First-principles data

crystal	system	functional	remark	CBM depth below vacuum [eV]
BiI6Sb	freestanding sheet, +1% uniaxial strain along a shortest lattice vector	DFT (r2SCAN)	-	4.01
Sb2Te3	sheet, +1.5% biaxial strain in its plane	DFT (PBEsol)	-	4.53
copper difluoride (CuF2)	freestanding sheet	HSEsol	-	5.19
MgO	sheet	HSEsol	-	1.71
zirconium nitride bromide (ZrNBr)	freestanding sheet, -2% biaxial strain in its plane	r2SCAN+rVV10	-	4.04
Bi3InSSeTe4	freestanding sheet	PBE0@PBE	doubtful	3.97
SSeW	freestanding sheet, +0.8% biaxial strain in its plane	DFT (r2SCAN)	doubtful	4.36
HfS3Se3W2	freestanding sheet	DFT-LDA	doubtful	5.53